{"formula": "(01-12) GaF3 with one additional GaF3 unit", "case": "reaction GaI2* + F* + SiI4(g) → GaI3* + SiFI3(g) at the added Ga atom (originally bonded to 6 F), surface area of 2.01 nm² per cell", "xc": "rev-vdW-DF2//r2SCAN+rVV10", "remark": "not checked against measurements; a state may be metastable", "reaction energy of the ligand's uptake [eV]": -0.66}